## cubic CoBe5 [F-43m]
TPSS results
energy of formation: -0.18 eV per atom

## orthorhombic AuKSeS [Pmc2_1]
PBEsol+D3(BJ) results
remark: doubtful: it includes the strain energy of another functional's geometry
energy of formation: -0.58 eV per atom

## CaP4 [P21/c]
GGA-PBEsol results
energy of formation: -0.49 eV per atom

## tetragonal MgCaCs2P2 [P-4m2]
PET-MAD-S 1.6 (machine-learned potential) results
energy of formation: -0.88 eV per atom

## MgSnTe2 [R-3m]
BEEF-vdW results
energy of formation: -0.53 eV per atom

## orthorhombic Rh2La2Sb [Immm]
r2SCAN+SOC results
energy of formation: -0.98 eV per atom

## tetragonal InPt2Ti2Sb [I-42d]
AM05 results
energy of formation: -0.75 eV per atom

## orthorhombic Cu3CdRh2 [Cmmm]
DFT-LDA results
energy of formation: 0.08 eV per atom